{"formula": "Sc3NiC4 (100) surface", "sg": "Immm", "case": "8.5 Å film", "xc": "MS-B86bl", "electron work function [eV]": 3.71}
{"formula": "ScAlGe", "case": "(100) film, about 8 Å thick (on the ordered crystal's own axes)", "xc": "PBEsol", "electron work function [eV]": 3.32}
{"formula": "Au3InSb2 (100) surface", "sg": "I4/mmm", "case": "4.0 Å film", "xc": "r2SCAN+SOC", "remark": "doubtful", "electron work function [eV]": 4.91}
{"formula": "CaCu2Si (10-10) surface", "sg": "R-3m", "case": "7.1 Å film", "xc": "HSE06", "electron work function [eV]": 3.80}
{"formula": "VMoMnFeAl", "sg": "R3m", "case": "(11-20) surface, 6.1 Å film", "xc": "r2SCAN", "electron work function [eV]": 4.86}
{"formula": "La3Co (100) surface", "sg": "Pnma", "case": "3.5 Å film", "xc": "PBEsol", "electron work function [eV]": 2.76}
{"formula": "NiCu2Sn4 (10-11) surface", "sg": "R-3m", "case": "10.8 Å film", "xc": "HSE12s", "electron work function [eV]": 4.40}
{"formula": "ScTiNi (10-10) surface", "sg": "P-62m", "case": "14.5 Å film", "xc": "LDA", "electron work function [eV]": 3.53}
{"formula": "Fe4Ni5", "case": "(100)-cut slab, about 11 Å thick ({110} on the underlying cubic axes), with Co for the outermost Fe", "xc": "r2SCAN", "electron work function [eV]": 4.36}
{"formula": "Zr2VMnGe2 (001) surface", "sg": "P-4m2", "case": "21.2 Å film", "xc": "r2SCAN", "remark": "doubtful", "electron work function [eV]": 3.21}
{"formula": "SrCa2Zn2", "case": "(100) film, about 9 Å thick (on the ordered crystal's own axes), with Li for the outermost Ca", "xc": "PBEsol", "electron work function [eV]": 2.77}
{"formula": "PdPt2Sb2 (11-20) surface", "sg": "R-3m", "case": "8.0 Å film", "xc": "PBEsol", "electron work function [eV]": 4.76}
{"formula": "Ba5Mg", "sg": "C2/m", "case": "(110) surface, 8.3 Å film", "xc": "HSE06", "electron work function [eV]": 2.34}
{"formula": "TaW2Mo (110) surface", "sg": "P4mm", "case": "6.7 Å film", "xc": "SG4", "electron work function [eV]": 4.73}
{"formula": "Ti2Sn (001) surface", "sg": "I4/mmm", "case": "4.5 Å film", "xc": "HSE06", "electron work function [eV]": 3.46}
{"formula": "Ag2H2F5 (010) surface", "sg": "Immm", "case": "9.6 Å film", "xc": "HSE03", "remark": "doubtful", "electron work function [eV]": 7.88}
{"formula": "YNiCuSi2", "sg": "I-4m2", "case": "(100) surface, 5.9 Å film", "xc": "r2SCAN", "electron work function [eV]": 4.29}
{"formula": "V5Ir (100) surface", "sg": "Cmmm", "case": "8.5 Å film", "xc": "HSEsol", "electron work function [eV]": 5.01}
{"formula": "AuAl (001) surface", "sg": "P4/nmm", "case": "5.3 Å film", "xc": "PBEsol", "electron work function [eV]": 4.58}
{"formula": "Cu2Si", "sg": "P-62m", "case": "(10-10) surface, 9.9 Å film", "xc": "r2SCAN", "electron work function [eV]": 4.76}
{"formula": "CoAu5", "sg": "P4/mmm", "case": "(101) surface, 11.1 Å film", "xc": "PBEsol", "electron work function [eV]": 5.12}
{"formula": "ScPdIn2", "case": "(001)-cut slab, about 11 Å thick (on the ordered crystal's own axes), with Sn for the outermost In", "xc": "r2SCAN", "electron work function [eV]": 4.54}
{"formula": "LaZrNbN3 (010) surface", "sg": "P2_1/m", "case": "9.9 Å film", "xc": "r2SCAN+SOC", "electron work function [eV]": 3.12}
{"formula": "CaCo4Sn6 (001) surface", "sg": "I-42m", "case": "13.9 Å film", "xc": "HSE06", "electron work function [eV]": 4.47}